{"compound": "isolated slab with 6 metal-atom layers built from bulk P42/nmc ZrO2 in the (001) orientation", "system": "hkl for a 3.6 × 3.6 × 5.2 Å cell, ε_biax = -1.5%, bare", "method": "r2SCAN+rVV10", "remark": "the same calculation in HSE06 missed its lab check; the k-mesh can miss a band edge", "ionisation energy (from the bulk band edge, mean of both faces) [eV]": 8.15}
{"compound": "vacuum-separated HfO2 (011) slab containing 3 cation layers and constructed from the monoclinic structure (space group P21/c)", "system": "no adsorbates", "method": "one-shot HSE06 on r2SCAN+rVV10 orbitals and geometries", "remark": "not checked against measurements; the k-mesh can miss a band edge", "ionisation energy (face with the higher vacuum level) [eV]": 7.93, "ionisation energy (face with the lower vacuum level) [eV]": 7.28, "electron affinity (face with the higher vacuum level) [eV]": 2.87, "electron affinity (face with the lower vacuum level) [eV]": 2.22, "calculated band gap (counting any surface states) [eV]": 5.06}
{"compound": "vacuum-separated Hf0.5Zr0.5O2 (001) slab containing 8 cation layers and constructed from the monoclinic structure (space group P21/c)", "system": "alternating Hf and Zr planes, in-plane lattice parameters relaxed, as-cut areas used, clean surfaces", "method": "HSE06 on r2SCAN+rVV10 geometries", "remark": "this method missed its lab check; the k-mesh can miss a band edge", "ionisation energy (from the bulk band edge, face with the higher vacuum level) [eV]": 8.67, "ionisation energy (from the bulk band edge, face with the lower vacuum level) [eV]": 8.49}